First-principles data

With HSEsol, we obtain for Zr2TiNb6 (Fmmm) (at 9 GPa) a calculated Eg of 0.00 eV.
With r²SCAN, we obtain for CaZn2Ga2 (Fmmm) a mean atomic volume of 18.7 Å^3/atom.
Calculations on Ag2Cd2In2TeSe5 (P1) with PET-OMat-S (machine-learned potential) yield a mean atomic volume of 30.3 Å^3/atom.
With GFN1-xTB (tight binding), we obtain for Zr3SSe5 (P3m1) (at 4 GPa) (remark: doubtful: it relaxed to a cell whose proportions differ from the given one's by over 8%; without LO-TO splitting) an ω_max(Γ) of 274 1/cm.
With HSE06, we obtain for TiAl2 (P6/mmm) a density of states N(E) averaged over approximately EF ± 0.2 eV of 0.587 states/eV per atom and a mean Fermi velocity ⟨vF⟩ of 4.204 10⁵ m/s.
With r²SCAN, we obtain for Ca3W2N6 (I4/mmm) (-1.2% (001) biaxial strain) a density of states N(E) averaged over approximately EF ± 0.4 eV of 0.081 states/eV per atom, an elastic strain energy of 4.505 meV atom⁻¹ and a mean biaxial stress (tension positive) of -4.488 GPa.
Calculations on ZrGe2O6 (P-31m) with MACE-MPA-0 (machine-learned potential) yield a modulus of rigidity (Hill average) of 101.6 GPa, a Young's modulus (Voigt–Reuss–Hill average) of 258.8 GPa, a C11 of 345.9 GPa, a C12 of 140.7 GPa, a C13 of 125.2 GPa and a C33 of 259.5 GPa.
With PBEsol, we obtain for ScTlSnBr6 (P312) a C13 of 11.66 GPa, a C33 of 13.53 GPa, a C44 of 7.04 GPa, a Poisson's ratio (Hill) of 0.362, a vL (polycrystal) of 2.230 km/s and a transverse sound velocity vt of the polycrystalline aggregate of 1.036 km/s.
With rVV10, we obtain for SbSCl (C2/m) a lowest ω_opt(Γ) (< 0 if imaginary) of 43.73 1/cm.
Calculations on HfAuCuZn (F-43m) with HSE06 yield a formation energy from the elements of -0.33 eV atom⁻¹.
Calculations on LaYAgZn (F-43m) with AM05 (remark: without LO-TO splitting) yield an ω_max(Γ) of 140 1/cm.
With PBEsol, we obtain for BaBi2O4 (Cmcm) a transverse sound velocity vt of the polycrystalline aggregate of 2.079 km/s and a Debye temperature from elastic constants of 270.2 K.